Calculated properties

According to r2SCAN, quadruple perovskite calcium copper ruthenate has a density of 6.75 g/cm³, an energy above competing phases of 1 meV/atom, a cohesive energy of 4.93 eV/atom and a states at Fermi level of 0.31 per eV per atom. According to PBE, Y2RuIrGa2 (Pmn21) has a density of 8.79 g/cm³, an energy above competing phases of 4 meV/atom, a cohesive energy of 5.31 eV/atom and a states at Fermi level of 0.75 per eV per atom. At the r2SCAN+U level, Mn2ScWO6 (P1) shows a density of 6.25 g/cm³ and an energy above competing phases of 44 meV/atom. At the r2SCAN+U level, Sr2TiReO6 (I4/m) shows a density of 6.85 g/cm³ and a states at Fermi level of 0.046 per eV per atom. According to r2SCAN, titanium monocarbide (TiC) (P6_3/mmc) has a density of 4.90 g/cm³, a cohesive energy of 7.07 eV/atom and a states at Fermi level of 0.14 per eV per atom. As measured, TiC (cubic, Fm-3m) has a density of 4.9 g/cm³. As measured, TiC (rock salt, Fm-3m) has a cohesive energy of 7.3 eV per atom. According to r2SCAN, KPdOsCl7 (P42/mmc) has a density of 3.86 g/cm³ and a cohesive energy of 3.16 eV/atom. At the r2SCAN+U level, CsCoCl4 (F222) shows a density of 2.29 g/cm³ and an energy above competing phases of 105 meV/atom. At the r2SCAN+rVV10 level, CaTiFe3P3 (P4/nmm) shows a density of 4.95 g/cm³, an energy above competing phases of 60 meV/atom, a cohesive energy of 4.85 eV/atom and a states at Fermi level of 0.40 per eV per atom. According to r2SCAN+U, Al3CrO6 (P-1) has a density of 4.31 g/cm³ and an energy above competing phases of 13 meV/atom. According to r2SCAN+U, CoMn2O6 (P4_2/mnm) has a density of 5.42 g/cm³. According to r2SCAN, Mn5Co8Al3 (R-3m) has a density of 7.37 g/cm³, a cohesive energy of 4.34 eV/atom and a states at Fermi level of 0.37 per eV per atom. At the r2SCAN level, KCuThS3 (Cmcm) shows a density of 4.75 g/cm³, an energy above competing phases of -30 meV/atom and a cohesive energy of 4.95 eV/atom. At the r2SCAN level, Sr2CuSi3 (P6/mmm) shows a density of 3.96 g/cm³, a cohesive energy of 4.12 eV/atom and a states at Fermi level of 0.26 per eV per atom. At the r2SCAN+rVV10 level, AgBiTe2 (P63mc) shows a density of 7.33 g/cm³, an energy above competing phases of 28 meV/atom and a cohesive energy of 2.85 eV/atom. Experimentally, AgBiTe2 (phase not stated) has a density of 8.14 g/cm³ (X-ray density). At the r2SCAN+rVV10 level, Rb3SbBrCl5 (P1) (without spin polarization) shows a density of 3.00 g/cm³ and a cohesive energy of 3.07 eV/atom. At the r2SCAN level, SrCaCu2N2 (P-4m2) shows a density of 4.83 g/cm³, an energy above competing phases of 11 meV/atom and a cohesive energy of 4.13 eV/atom. At the r2SCAN level, ScOs2Ge (Fm-3m) shows a density of 13.87 g/cm³, a cohesive energy of 6.20 eV/atom and a states at Fermi level of 0.65 per eV per atom. According to r2SCAN+U, dinickel trioxide (Ni2O3) (Cc) has a density of 5.83 g/cm³. Experiment gives Ni2O3 (phase not stated) a density of 4.83 g/cm³. According to r2SCAN+rVV10, RbMn4As3 (P4/mmm) has a density of 4.95 g/cm³, an energy above competing phases of -52 meV/atom and a cohesive energy of 3.54 eV/atom. At the PBE level, VO(BO3) (P3m1) shows a density of 1.69 g/cm³, an energy above competing phases of 31 meV/atom and a cohesive energy of 6.34 eV/atom. According to r2SCAN+rVV10, KGdTe2 (R-3m) has a density of 5.28 g/cm³, an energy above competing phases of -157 meV/atom and a cohesive energy of 4.19 eV/atom. According to r2SCAN+rVV10, NaTlZn2F6 (P4/mmm) has a density of 6.00 g/cm³, an energy above competing phases of 40 meV/atom and a cohesive energy of 3.77 eV/atom. At the r2SCAN level, CoPdH2 (R-3m) shows a density of 8.39 g/cm³, an energy above competing phases of 84 meV/atom, a cohesive energy of 3.34 eV/atom and a states at Fermi level of 0.22 per eV per atom. At the r2SCAN+U level, CoMnF4 (P2) shows a density of 4.35 g/cm³ and an energy above competing phases of 43 meV/atom.